Computed values

- Te_Si at the C54-TiSi2(311)/Si(111) interface, 0.43×10¹⁴ per cm²: r²SCAN (remark: an idealized interface; this method failed its lab check) n-SBH shift relative to the undoped interface -0.04 eV
- NiAl (110)/corundum-structured Al2O3 (0001) stack: r2SCAN+rVV10 equilibrium interfacial distance d0 1.94 Å
- B3 AlSb (100)/cubic GaSb (100) heterojunction, fit 2: HSE (remark: this method missed its lab check) band offset CBM(AlSb) − CBM(GaSb) 0.46 eV [experiment: the interface of GaSb with AlSb: conduction band offset = 0.51 eV (in size, (100) face, AlSb on GaSb(100), photoemission)]
- Cd (0001)/polar orthorhombic hafnia-structured HfO2 (210) stack: r2SCAN+rVV10 (remark: this method failed a lab check: a work of adhesion's change between two substrates) ideal work of separation (W_sep) 0.75 J m⁻², adhesion work (no more than twice the surface energy of the metal) 0.75 J m⁻², wetting angle 51 °